Computed values

Compound & Symmetry & Theory & Mean density of states in a window of roughly ±0.2 eV centred on E$_F$ [states/eV per atom] & Fermi-surface average of v$_F$ [10⁵ m/s] & Spin polarization near the Fermi level [%] & Largest local magnetic moment (spin contribution) [μB] \\
\hline
tetragonal Pt$_2$CoFe & No. 123 & optB88-vdW & 0.964 & 3.509 & -59.00 & 2.884 \\